TASK gives an O vacancy near the interface of nitrided SiO2 on 4H-SiC(11-20) (0.6 Å into the amorphous SiO2 from interface 1, at a site bonded to 2 Si) (remark: one site in one model; one charge is only metastable; the same calculation in HSE06 missed its lab check) an ε(+2/+1) − E_VBM, 4H-SiC of -0.08 eV, an ε(+2/0) − E_VBM, 4H-SiC of -0.16 eV, an ε(+1/0) − E_VBM, 4H-SiC of -0.24 eV and an ε(0/-1) − E_VBM, 4H-SiC of 4.81 eV.